Computed values

At the r²SCAN ΔSCF on r²SCAN+rVV10 geometries level, a surface O atom (bonded to H and Si, and to Hf of the adsorbate; donating an H bond to O; 0.4 Å below the adsorbate-free surface's top heavy atom) beside intact adsorbed Hf(OiPr)4 on amorphous SiO2 with 4.1 OH per nm² (coverage 0.34 per nm²) (remark: its lab check passed, but had no case like this; one small patch, and a learned potential made the glass; the surface is metastable, as it has a lower form; at best metastable, as a reacted form is lower) shows a core-level O 1s binding energy (from the vacuum level of the adsorbate-free surface, calibrated to one measured line) of 538.38 eV, a core-level O 1s binding-energy shift (relative to the substrate's own line) of 0.18 eV, an initial-state part of the O 1s shift (relative to the substrate's own line) of 0.13 eV and a final-state (screening) part of the O 1s shift (relative to the substrate's own line) of 0.05 eV.
According to LAK on r²SCAN geometries, an O atom (bonded to 1 In and 3 Zn; to 2 In and 2 Zn without the defect; 1.99 Å from the defect) at an O vacancy holding one H (charge -1; as H on metal; the missing O was bonded to 1 In and 2 Zn; nearest metals Zn at 1.7 Å, Zn at 1.9 Å, In at 2.1 Å, Zn at 3.3 Å and Zn at 3.5 Å) in indium zinc oxide (amorphous, 1 In per 1 Zn) (remark: such values missed their lab check; a learned potential made the glass; it may ionize in a larger cell; metals trap two of the electrons, and in HSE06 such forms are almost never as stable as charge +1) has a quadrupole coupling C_Q of ¹⁷O of 3.53 MHz.
At the LAK on r²SCAN geometries level, the nearest metal to an H on metal at interstitial H (charge -1) in amorphous indium gallium zinc oxide with an atomic ratio of In:Ga:Zn = 5:1:6 (remark: such values missed their lab check, which had only other elements; a learned potential made the glass; some sites include a lasting rearrangement of the glass; most sites probably have a lower form) shows a size of the quadrupole coupling C_Q of ¹¹⁵In (mean over 9 sites where that is In) of 205 MHz, a size of the quadrupole coupling C_Q of ¹¹⁵In (lowest of 9 sites where that is In) of 165 MHz, a size of the quadrupole coupling C_Q of ¹¹⁵In (highest of 9 sites where that is In) of 252 MHz and a scatter (1σ) of the size of the quadrupole coupling C_Q of ¹¹⁵In (over 9 sites where that is In) of 31 MHz.
At the HISS level, an O vacancy holding one H in amorphous In-Al oxide (In:Al = 2:1) (mean over sites) (remark: a learned potential made the glass; not checked against measurements; leaves out levels buried in the valence band, so may be too shallow; some of its traps are shallow in r2SCAN, and may ionise in a larger cell) shows a filled Kohn-Sham defect level relative to the conduction band minimum (charge -1) of -1.47 eV.
According to r²SCAN+rVV10//rev-vdW-DF2, the surface reaction MoOCl$_3$_ads → MoOCl$_2$_ads + Cl_ads on Mo(110) with 14.3 × 10¹⁴ cm⁻² of preadsorbed Al (supercell area of 1.12 nm²) (remark: the same calculation in rev-vdW-DF2 missed its lab check on clean surfaces' barriers; it may split as it lands) has an activation barrier from the adsorbed reactant of 0.01 eV.
According to r²SCAN on HSE06 geometries, a pair made of Hf-site Mg and Hf-site Mg in hafnium dioxide [Pca2$_1$] (charge -1, spin 1/2, about C1 symmetry, nucleus: O with 1 O at 1.33 Å, 2 Mg at 2.25 to 2.30 Å and 1 Hf at 2.50 Å, 1.33 Å from the atom with the most spin) (remark: this charge is never the stable one; the electron may be partly the host's own; the sign means little, as η is near 1) has a quadrupole coupling eQVzz/h of ¹⁷O of 15.5 MHz.
At the RPBE//r²SCAN+rVV10 level, the removal of one surface atom as AuCl(g) on Au(100) surface carrying 5.9 adsorbed chlorine atoms per nm², with no termination before adsorption (1.34 nm² supercell) (remark: not checked against measurements; an upper bound) shows a removal energy (at the easiest site found, with any ligands taken from the surface) of 1.58 eV.
According to DD-PBE0 on HSE06 geometries, a pair made of Al-site La and Al-site Zr in alpha-aluminium oxide (charge 0, spin 1/2, about C3 symmetry, nucleus: O with 4 Al at 1.85 to 1.99 Å, 3.47 Å from the atom with the most spin, mean of 3 alike) has an isotropic ¹⁷O hyperfine coupling a of -1.37 MHz, an axial ¹⁷O hyperfine coupling b (A∥ = a + 2b) of -0.42 MHz, a quadrupole coupling eQVzz/h of ¹⁷O of 2.24 MHz and a net spin on the atom (in its Voronoi cell) of 0.006 electrons.
At the HISS level, O-site As in monoclinic zirconium oxide (O site type: 3 × Zr at mean 2.09 Å, spin polarization 0 μB at q = +3 and 1 μB at q = +2, metastable minimum used for q = +3) (remark: it has rearranged away from the named sites; one charge is never the lowest (negative U); such values missed their lab check) shows an emission width at 0 K (electron capture at charge +3) of 0.44 eV.
At the r²SCAN level, an O atom (of a hydroxyl; neighbours Ga at 1.89 Å (which has 4 O), Ga at 1.92 Å (4 O); H at 0.973 Å; 0.97 Å from the defect) at interstitial H (charge +1; as a hydroxyl; nearest metals Ga at 2.4 Å, Ga at 2.5 Å, Ga at 2.7 Å, Ga at 3.0 Å and Ga at 3.5 Å) in a-Ga$_2$O$_3$ (remark: such values missed their lab check; a learned potential made the glass; includes a lasting rearrangement of the glass; the sign means little, as η is near 1) shows a quadrupole coupling C_Q of ¹⁷O of 7.28 MHz and a field-gradient asymmetry η of 0.86.
According to r²SCAN+rVV10, the reaction Ca* + F* + Zn(C2H5)2(g) → Ca(C2H5)* + ZnF(C2H5)(g) at a top Ca atom (originally bonded to 7 F) on CaF2(111) (1.52 nm² cell) (remark: not checked against measurements) has a reaction energy of the ligand's uptake of 2.02 eV.
At the r²SCAN+rVV10 level, SiMe3Cl adsorbed on bare tetragonal W2N(001), of the β-Mo2N type (molecularly adsorbed at 0.68 per nm²) (remark: the surface is metastable, as it has a lower form; at best metastable, as a reacted form is lower in r2SCAN+rVV10) shows a deformation energy of the surface of 0.07 eV, a deformation energy of the adsorbate of 0.07 eV, an interaction energy of the deformed adsorbate and surface of -1.14 eV and a nonlocal dispersion term of the adsorption energy of -0.50 eV.
At the r²SCAN level, Nb-site Zr in Nb$_4$N$_3$ [I4/mmm] (lowest of the nonequivalent sites, elemental-reference or zero-vacancy-energy bounds for the rich limits, equilibrium with other compounds disregarded) (remark: not checked against measurements) shows a solution energy (Nb-rich, Zr from bulk Zr) of -1.24 eV and a solution energy (N-rich, Zr from bulk Zr) of -2.87 eV.
At the HSE level, O-site F in wurtzite beryllia (total magnetic moment 0 μB for q = +1 and 1 μB for q = 0) (remark: one charge is never the lowest (negative U); from an extrapolated curve; such values missed their lab check) shows a relaxation energy (charge 0, from the geometry of charge +1) of 2.07 eV and a Huang Rhys factor (charge 0, from the geometry of charge +1) of 35.
At the HSE06 on r²SCAN geometries level, an extra Co atom in amorphous La2O3 (mean over cells' lowest sites) (remark: not checked against measurements; a learned potential made the glass; charge or spin leaves the guest in some cells; this method may prefer other sites) shows a transition level above valence band (+1/0) of 3.95 eV.
At the r²SCAN level, a pair made of P-site C and antisite P on the In sublattice in zinc-blende indium(III) phosphide [F$\bar{4}$3m] (charge -1, C3v symmetry, local vibrational mode: the 5th highest of 6, in a phonon gap) (remark: its lab check passed, but had no case like this) shows a harmonic wavenumber of 215 cm-1 and a harmonic wavenumber (¹³C in place of ¹²C at the defect's C) of 214 cm-1.